DFT results

Sn$_{3}$SiGe$_{4}$ in #215 by DFT-PBEsol -> density ρ 5.283 g/cm³, average distance from each atom to its closest neighbor 2.517 Å, lattice parameter a 5.963 Å, avg. distance from Si to its 4 NNs 2.449 Å, avg. distance from Sn to its 4 NNs 2.630 Å